First-principles data

| Formula | Space group | Functional | Computed band gap [eV] |
|---|---|---|---|
| BiHfLiO | P4/nmm | HSE06 | 0.2 |